Al3Ti in I4/mmm, manganese substituting for titanium / optB86b-vdW on r2SCAN geometries (remark: not checked against measurements) / solution energy (against bulk Mn and bulk Ti): 1.11 eV
single interstitial Na atom in a-LaAlO3, q = +1, midgap Fermi level, mean over the most stable site in each supercell / HSE06 on r2SCAN geometries (remark: not checked against measurements; a learned potential made the glass) / solution energy (against a free Na atom): -2.06 eV
single interstitial Sn atom in a-SiO2, defect charge 0, energetically preferred site of each cell, arithmetic mean over cells / r²SCAN (remark: not checked against measurements; a learned potential made the glass) / solution energy (against bulk Sn): 2.48 eV / solution energy (against a free Sn atom): -0.65 eV
interstitial Al in densified vitreous SiO2, q = +3, midgap Fermi level, mean over the most stable site in each supercell / DD-PBE0 on r2SCAN geometries (remark: not checked against measurements; the glass is a bond-switching model) / solution energy (against a free Al atom): -1.76 eV
Nb in Im-3m, interstitial N, most stable site, N next to 6 Nb, N taken from NH3 with release of H2 / RPBE on rescaled r2SCAN geometries (remark: the same calculation in r2SCAN missed its lab check on heats of solution) / solution energy (without zero-point energy): -1.28 eV / solution energy (with zero-point energy from r2SCAN): -1.68 eV
an extra In atom in amorphous Al3O3N, charge +2, Fermi level at mid-gap, mean over cells' lowest sites / r2SCAN+rVV10 on r2SCAN geometries (remark: not checked against measurements; a learned potential made the glass) / solution energy (against bulk In): 1.95 eV / solution energy (against a free In atom): -0.70 eV
hydrogenated amorphous silicon carbonitride (SiCN:H) with 39% H (modelled as Si36N22C28H54), one Cl2 molecule, at one cell's lowest site, centred 2.69 Å from the nearest atom of the undisturbed glass, closest contact Cl to H 2.37 Å / rev-vdW-DF2 on r2SCAN+rVV10 geometries (remark: not checked against measurements; the glass is a bond-switching model; for the intact gas, which may also react with the glass) / solution energy (from the free gas, negative if bound): -0.34 eV
one Co interstitial in porous carbon-doped oxide (SiCOH) with a methyl-to-Si ratio of 2/3, q = +2, midgap Fermi level, mean over the most stable site in each supercell / r²SCAN (remark: not checked against measurements; the glass is a bond-switching model) / solution energy (against bulk Co): 4.73 eV / solution energy (against a free Co atom): 0.11 eV
single interstitial Mo atom in a-Mo2C, relaxed from the largest voids, site-averaged / r²SCAN (remark: not checked against measurements; a learned potential made the glass) / solution energy (against bulk Mo): 0.99 eV
single interstitial Fe atom in a-SiO2, defect charge 0, energetically preferred site of each cell, arithmetic mean over cells / r²SCAN (remark: not checked against measurements; a learned potential made the glass) / solution energy (against bulk Fe): 3.18 eV / solution energy (against a free Fe atom): -1.44 eV
Mo in Im-3m, He trapped at a vacancy, 14-fold Mo-coordinated He, vacancy E_f included, He chemical potential set by He gas / PBEsol on rescaled r2SCAN geometries (remark: not checked against measurements) / solution energy (without zero-point energy): 4.59 eV / solution energy (with zero-point energy from r2SCAN): 4.66 eV
SiBCN (amorphous, 8 at% H, model formula Si28B24N54C8H10), one HF molecule, lowest-energy site in one cell, centered 2.08 Å from the nearest atom of the pristine glass, shortest contact H–N 1.63 Å / PBE0-D3(BJ) on r2SCAN+rVV10 geometries (remark: not checked against measurements; the glass is a bond-switching model; for the intact gas, which may also react with the glass) / solution energy (from the free gas, negative if bound): -0.62 eV
AlRu in Pm-3m, F trapped at a vacancy of Ru, 2 Al and 2 Ru around the F atom, energy to form the vacancy counted, F2 gas as the F source, removed Ru placed in a pure Ru reservoir / RPBE on rescaled r2SCAN geometries (remark: not checked against measurements) / solution energy (without zero-point energy): 0.03 eV / solution energy (with zero-point energy from r2SCAN): 0.04 eV
Ti2CN in I41/amd, ruthenium interstitial defect, ordered alloy / RPBE on r2SCAN geometries (remark: not checked against measurements) / solution energy (against bulk Ru): 8.35 eV
amorphous SiO2 of low density, one Xe atom, at one cell's lowest site, centred 3.6 Å from the nearest atom of the undisturbed glass, closest contact Xe to O 3.62 Å / r2SCAN+rVV10 (remark: not checked against measurements; the glass is a bond-switching model) / solution energy (from the free gas, negative if bound): -0.33 eV / zero-point correction to the solution energy: 0.00 eV
Ni3Si in Pm-3m, O trapped at a vacancy of Si, oxygen absorbed from gaseous O2 at a site bordered by 4 Ni, counting the cost of creating the vacancy by moving one Si to its elemental phase / RPBE on rescaled r2SCAN geometries (remark: not checked against measurements) / solution energy (without zero-point energy): 3.36 eV / solution energy (with zero-point energy from r2SCAN): 3.38 eV
ZrN in Fm-3m, copper substituting for zirconium / optB86b-vdW on r2SCAN geometries (remark: not checked against measurements) / solution energy (against bulk Cu and bulk Zr): 4.28 eV
Ru2Al3 in I4/mmm, O trapped at a vacancy of Al, the lowest of the inequivalent Al sites, O next to 4 Al and 1 Ru, one Ru atom moved from its own site to a site of Al, including the vacancy's formation, O taken from H2O with release of H2, removed Al referred to the pure element / r2SCAN+rVV10 on rescaled r2SCAN geometries (remark: not checked against measurements) / solution energy (without zero-point energy): 3.35 eV / solution energy (with zero-point energy from r2SCAN): 3.12 eV
Ta in Im-3m, ruthenium interstitial defect / PBEsol on r2SCAN geometries (remark: not checked against measurements) / solution energy (against bulk Ru): 3.45 eV
methylated silica glass (SiCOH) with equal numbers of methyl groups and Si atoms (simulation cell Si22C22O33H66), one N2 molecule, lowest-energy site in one cell, centered 2.16 Å from the nearest atom of the pristine glass, shortest contact N–H 2.58 Å / rev-vdW-DF2 on r2SCAN+rVV10 geometries (remark: not checked against measurements; the glass is a bond-switching model) / solution energy (from the free gas, negative if bound): -0.16 eV
TaC in Fm-3m, B trapped at a vacancy of Ta, B uptake from B2H6 with H2 evolution, at a site bordered by 3 C, counting the cost of creating the vacancy by moving one Ta to its elemental phase / r²SCAN (remark: not checked against measurements) / solution energy (without zero-point energy): 4.27 eV / solution energy (with zero-point energy): 3.95 eV
interstitial Ru in 42% H a-SiC:H, q = -1, midgap Fermi level, mean over the most stable site in each supercell / r2SCAN+rVV10 on r2SCAN geometries (remark: not checked against measurements; the glass is a bond-switching model) / solution energy (against bulk Ru): 1.63 eV / solution energy (against a free Ru atom): -5.04 eV
Ru_i in a-SiN:H ([H] = 20 at.%), q = +1, midgap Fermi level, mean over the most stable site in each supercell / HSE06 on r2SCAN geometries (remark: not checked against measurements; the glass is a bond-switching model; the glass settled further in some cells) / solution energy (against a free Ru atom): -3.01 eV
Ta2C in P-3m1, Al on C's site, rich limits set by the pure elements or spontaneous vacancies, ignoring other compounds / r²SCAN (remark: not checked against measurements) / solution energy (Ta-rich, Al from bulk Al): 4.52 eV / solution energy (C-rich, Al from bulk Al): 6.71 eV